Computed values

Task: estimate the r2SCAN meta-GGA result for missing O atom near the interface of amorphous HfO₂ with amorphous In₃GaZn₂O₈ (3.3 Å into the amorphous HfO2 from interface 1, at a site bonded to 4 Hf) (remark: one site in one model; shallow levels aren't counted; a nearby site is lower; a lower state of another sort isn't counted; includes a wider rearrangement of the stack; a lower structure may be missing).
Answer: Fermi-level-independent charge state in the band gap of amorphous In₃GaZn₂O₈ 2 e